Computed values

At the DFT-PBEsol level, TaV2Co5 in #65 shows a mean bond length at the Ta site for 12-fold coordination of 2.603 angstrom. At the r2SCAN+SOC level, the (101) ScTi2Ga4 surface in #139 (16.6 Å thin film) shows a work function Φ of 4.54 eV.